First-principles data

With r2SCAN+rVV10, we obtain for the reaction SiH2Br2(g) → SiH2Br* + Br* (dissociative adsorption) at two bonded surface atoms (bare Ge and bare Ge) on otherwise H-covered Ge(110) (1.36 nm² cell) (remark: not checked against measurements) an E_ads of the unreacted molecule (negative = bound) of -0.44 eV and a reaction energy relative to the separated reactants of -1.84 eV.
Calculations on the etch step (*N)Si(OH)3 + H2O(g) → *NH + Si(OH)4(g) (H2O breaking the last Si-N back bond; once the site has reacted with 2 H2O) on amorphous Si3N4 slab bearing 4.3 NH2 and 4.3 NH per square nanometer of surface (at the Si that starts bonded to O at 1.62, O at 1.64, O at 1.64 and N at 1.75 Å, whose 1.75 Å bond breaks, 1.16 nm² cell) with rev-vdW-DF2//r2SCAN+rVV10 (remark: not checked against measurements; one patch of a glass that a learned potential made; one site of one small amorphous model; the surface is metastable, as it has a lower form) yield an adsorption energy ΔE_ads of the unreacted species (more negative = more strongly bound) of -0.55 eV.
Calculations on the etch step (*Si)GeBr3 + HBr(g) → *SiH + GeBr4(g) (HBr breaking the last Ge-Si back bond) on H-Si(111) surface with each top Si atom singly terminated (1.15 nm² cell) with r2SCAN+rVV10 (remark: not checked against measurements) yield an adsorption energy ΔE_ads of the unreacted species (more negative = more strongly bound) of -0.24 eV, an overall reaction energy (isolated reactants to isolated products) of 0.06 eV, a final-state energy relative to the separated reactants (products still adsorbed) of -0.29 eV and an energy required to desorb the volatile reaction product of 0.35 eV.
With rev-vdW-DF2//r2SCAN+rVV10, we obtain for the reaction AsH3(g) → AsH2* + H* (dissociative adsorption; AsH2 goes to the Si atom and H to the Ge atom) at the two atoms of one dimer (bare Si and bare Ge) on clean (2×1)-reconstructed Si0.5Ge0.5(001) under −2.0% epitaxial strain, matched to Si (2.36 nm² cell) (remark: not checked against measurements; one random arrangement of the alloy) an E_ads of the unreacted molecule (negative = bound) of -0.78 eV and a reaction energy relative to the separated reactants of -1.64 eV.